gaseous Mn(OAc)2⁻, septet, anion of: bis(acetato)manganese / r2SCAN-D4//ωB97X-D3(BJ) (remark: a ground state's spin is unsure) / spin-state splitting E_el(quintet) − E_el(septet) 0.25 eV
gaseous MoI⁻, septet, anion of: molybdenum monoiodide / ωB97M-V//ωB97X-D3(BJ) (remark: the quintet is spin-contaminated, so the true gap may differ much) / spin-state splitting E_el(quintet) − E_el(septet) 0.25 eV
gaseous Mo(NH3), name: amminemolybdenum / B2GP-PLYP-D3(BJ)//ωB97X-D3(BJ) (remark: a ground state's spin is unsure) / spin-state splitting E_el(quintet) − E_el(septet) 0.20 eV
gaseous MnH, name: manganese monohydride / ωB97M-V//ωB97X-D3(BJ) (remark: the quintet is spin-contaminated, so the true gap may differ much; a ground state's spin is unsure) / spin-state splitting E_el(quintet) − E_el(septet) -0.09 eV